Simulation summary

## gaseous Ru(Me-amd)2(CO), name: carbonylbis(N,N'-dimethylacetamidinato)ruthenium
ωB97M-V without VV10//ωB97X-D3(BJ) results
dipole moment: 2.51 D

## dissociative electron attachment to gas-phase InHF₂ yielding F⁻ and InHF
CCSD(T)//ωB97X-D3(BJ) results
remark: not checked against measurements
thermochemical threshold energy at 0 K: 1.47 eV

## added La atom in a-Al₂SiO₅, defect charge 0, energetically preferred site of each cell, arithmetic mean over cells
DD-PBE0 on r²SCAN geometries results
remark: not checked against measurements; a learned potential made the glass; charge or spin leaves the guest in some cells
solution energy (against a free La atom): -4.33 eV

## Ge(100)-(2×1) passivated with one Cl per dimer atom (two per dimer), etch step Cl2(g) → Cl (held as an anion, near the surface but with no covalent bond to it) + Cl (on the site's own Ge and its neighbour Ge), with the surface's Ge-Ge parted (the first reaction of Cl2 near the Ge-Ge back bond of (*Ge)2(*GeCl)GeCl), simulation cell with a 1.28 nm² cross-section parallel to the surface
r²SCAN+rVV10 results
remark: the saddle covers only part of the step
Cl-Cl distance at the transition state (a bond that the reaction breaks): 2.10 Å
lower bound on the transition state's imaginary frequency: 61 cm-1

## zinc-blende AlP [F-43m], interstitial H
G0W0@r²SCAN + r²SCAN relaxation energies results
remark: not converged with the cell's size; not checked against measurements
transition level above valence band (+1/-1): 1.55 eV

## amorphous InGaZnO₄ surface with OH at an areal density of 6.9 nm⁻², O atom (in CH3O; bonded to C, and to Ga of the surface; accepting an H bond from O) of reacted MeOH (split into CH3O (on Ga) and H (on O)), at a coverage of 0.86/nm²
r²SCAN on r²SCAN+rVV10 geometries results
remark: one small patch, and a learned potential made the glass; the surface is metastable, as it has a lower form; other products may be lower
Bader charge of O (ground state): -1.22 e
Bader charge of O (with the core hole, counting its charge): -0.70 e
adsorbate's gain of Bader electrons with the core hole (which overstates the charge transfer): 0.25

## oxygen vacancy in an O-excess (1.8 nm⁻²) stack of amorphous SiO₂ between Mo(110) electrodes, distance to the outermost electrode plane 3.6 Å, interface 1, in am-SiO₂, coordination 2 Si, sheet density 8.9×10¹³ cm⁻²
LAK results
remark: one site in one model; includes a wider rearrangement of the stack; only its sign was checked against measurements
shift of the electron barrier (positive if the effective work function rises): -0.07 eV

## a C vacancy near the interface of SiO2 on the polar faces of 4H-SiC, 1.3 Å into the 4H-SiC from interface 1, the Si face, (0001), of 4H-SiC against SiO2, at a site bonded to 4 Si
HSE06 results
remark: one site in one model; includes a wider rearrangement of the stack; this method missed its lab check; includes rebonding
mass-weighted displacement ΔQ between the charge states (0/-2): 10.9 amu^½ Å

## CH₃CH(CH₃)OH/Cu(111)
rev-vdW-DF2 results
zero-point energy change on adsorption: 0.02 eV
net Bader charge on the adsorbate: -0.01 e
work function change on adsorption (one adsorbate per 0.9 nm²): -0.87 eV
highest harmonic wavenumber of the adsorbate: 3554 cm-1

## clean m-HfO₂(001), etch step *HfCl + HCl(g) → *HfCl-Cl + H (on 1 O) (HCl splitting its H-Cl bond; once the site has reacted with 1 HCl), simulation cell with a 1.06 nm² cross-section parallel to the surface
HSE06-D3(BJ)//r²SCAN+rVV10 results
remark: not checked against measurements; the surface is metastable, as it has a lower form
activation barrier (from the adsorbed state): 0.09 eV
transition-state energy (relative to the separated reactants): -0.21 eV
reverse barrier: 0.91 eV
overall barrier (largest rise from any state to a later one): 0.09 eV

## gaseous C3H6⁺, doublet, cation of: propene
ωB97X-D3(BJ) results
zero-point energy: 2.095 eV

## gas-phase dissociation SiMe(NH2)3 → Si(NH2)3 + CH3
ωB97M-V//ωB97X-D3(BJ) results
remark: not checked against measurements
bond dissociation energy at 0 K: 4.09 eV

## Nb(110) with 7.3 F per nm² on its terrace, etch step *NbF4 + *F → NbF5(g) (the Nb is an adatom, and takes F from the terrace), 1.23 nm² cell
RPBE//r²SCAN+rVV10 results
remark: not checked against measurements; a higher saddle may lie on the way
activation barrier: 0.93 eV
reverse barrier (from the adsorbed products): -0.03 eV
overall barrier (largest rise from any state to a later one, desorption included): 1.67 eV

## amorphous Al₂O₃ sandwiched between TiN(001) electrodes with 5.2 additional O atoms/nm², O vacancy (3.8 Å into the amorphous Al2O3 from the electrode's outer plane; nearest its centre are Al at 2.1 Å, O at 2.4 Å and O at 2.4 Å) in a stack
PBEsol on r²SCAN geometries results
remark: atoms' shifts narrowly missed their lab check; one small model of the interface; the stack has a lower, rebuilt form
initial-state Al 2p binding-energy shift caused by the defect (one atom 2.1 Å from the defect's centre): 0.37 eV
initial-state O 1s binding-energy shift caused by the defect (one atom 2.4 Å from the defect's centre, the lower in value of 2 sorts there): 0.10 eV
initial-state O 1s binding-energy shift caused by the defect (one atom 2.4 Å from the defect's centre, the higher in value of 2 sorts there): 0.80 eV
initial-state O 1s binding-energy shift caused by the defect (one atom 2.6 Å from the defect's centre): 0.51 eV
initial-state O 1s binding-energy shift caused by the defect (one atom 2.7 Å from the defect's centre, the lower in value of 2 sorts there): 0.06 eV
initial-state O 1s binding-energy shift caused by the defect (one atom 2.7 Å from the defect's centre, the higher in value of 2 sorts there): 0.41 eV

## Te-doped 3C-SiC (F-43m) with 3.7% of the C sites substituted (1.8×10²¹ cm⁻³), periodic neutral impurities, r2SCAN lattice of the undoped host, spin-orbit coupling neglected
r2SCAN results
remark: the same calculation in HSE06 missed its lab check; its carriers just fill a band of the ordered array, and might be free in a random alloy
calculated change in the band gap on doping (between the host-like band edges): -0.543 eV

## Co at the Ru(0001)/bilayer graphene coincidence interface, 1 solute per 0.82 nm², 13:16 surface-cell coincidence, twist 13.9°, graphene strain -1% and -1%
RPBE+D4 results
remark: not checked against measurements; an idealized interface, with no sites tried inside the graphene
segregation energy from a substitutional site in bulk Ru (negative if bound) (most stable site): -0.36 eV

## substitutional N at the O site in a-InGaZnO with In:Ga:Zn = 2:3:1, relative to half a molecule each of N₂ and O₂, electron chemical potential at the CBM, O site with original nearest neighbours Ga at 1.83, 1.87 Å and In at 2.16 Å
r2SCAN results
remark: a learned potential made the glass; not checked against measurements, and a related check on crystals missed; one site in one model
formation energy (charge +1): 5.80 eV
formation energy (charge -1): 3.91 eV

## non-crystalline In–Ga–Zn oxide with [In]:[Ga]:[Zn] = 3:1:1, O atom (bonded to 2 In and 2 Zn at 1.96 to 2.23 Å), no defects, quench #2
r²SCAN with semicore states results
remark: such values missed their lab check; a learned potential made the glass
quadrupole coupling C_Q of ¹⁷O: 2.98 MHz

## elementary step MoCl₂(ads) + H(ads) → MoCl(ads) + HCl(ads) on the Si-terminated (110) surface of Mo₅Si₃
r²SCAN+rVV10//rev-vdW-DF2 results
remark: this method puts whole depositions too far uphill
reaction energy (each species adsorbed separately): 2.36 eV

## amorphous In-Ga-Zn oxide (In:Ga:Zn = 2:2:1), O atom (neighbours Ga at 1.81 Å (which has 4 O), In at 2.01 Å (5 O), Zn at 2.07 Å (4 O)), defect-free, quenched sample 4, 1 eV broadening, energy scale calibrated to ZnO's measured peak
LAK with a full core hole on r²SCAN geometries results
remark: not checked against measurements; a learned potential made the glass
peak cross-section of the O K-edge absorption (1st of 2 peaks): 0.84 Mb
peak cross-section of the O K-edge absorption (2nd of 2 peaks): 0.71 Mb

## the gas-phase dissociation Ga(OH)2 → Ga(OH) + OH
PBE0-D3(BJ)//ωB97X-D3(BJ) results
remark: not checked against measurements
bond dissociation energy at 0 K: 2.13 eV

## Si-Cl scission by HF₂⁻ (aq., SiH(SiH₃)₂-Cl cluster for post-halogen-etch Si), extra explicit waters: 3, etchant: 1 M, mechanism: associative
PBE0-D3(BJ)/SMD//B3LYP-D4 results
remark: this method missed its lab check; rough, as its top isn't a saddle
Gibbs energy barrier at 25 °C (largest rise from the reactants or any minimum reached first): 40.8 kJ/mol
log10 of the Eyring rate per bond in s⁻¹ (25 °C, 1 mol/L of etchant): 5.7

## hydroxylated α-Al₂O₃(0001) with a bridging OH density of 15.3 nm⁻², band of the scissor of SiH2 bonded to Cl and O (mixed with the wag of SiH2 bonded to Cl and O; one mode per cell) at the reacting site after the step O-H* + SiH2Cl2 → O-SiH2Cl* + HCl, cell covering 1.4 square nanometres
r²SCAN+rVV10 results
remark: not checked against measurements; the product may have lower forms
infrared intensity (per cell, field normal to the surface): 75 km/mol

## gas-phase reaction Al(tBu)3 → Al(tBu)2 + tBu
ωB97M(2)//PBE0-D3(BJ) results
remark: not checked against measurements
bond dissociation enthalpy at 298 K: 284.1 kJ/mol